{"compound": "BiSbSe3", "space_group": "R3m", "system": "sheet, 3 layers", "method": "HSE06", "theoretical energy gap [eV]": 0.55}